{"formula": "wurtzite GaN", "sg": "P63mc", "case": "Fe on Ga's site next to Ge on Ga's site, charge +1, spin 5/2, about Cs symmetry, nucleus: Ga with 4 N at 1.93 to 1.99 Å, 3.18 Å from the atom with the most spin, mean of 2 alike", "xc": "r2SCAN on HSE06 geometries", "remark": "the isotropic part lacks core polarization; in a test radical the isotropic part was over 25% off the all-electron value", "gallium-69 contact hyperfine constant [MHz]": 8.13, "anisotropic part (A∥ − a_iso)/2 of the ⁶⁹Ga hyperfine interaction [MHz]": 1.11}